HSE06 run on diamond cubic silicon (space group Fd-3m), selenium–nitrogen defect pair (Se_Si–N_Si) finished: pairing energy (EF at the VBM, > 0 is attractive) = 1.53 eV, pairing energy (EF at midgap, > 0 is attractive) = 2.54 eV, pairing energy (EF at the CBM, > 0 is attractive) = 2.16 eV, pairing energy (neutral pair from neutral constituents, > 0 is attractive) = 2.38 eV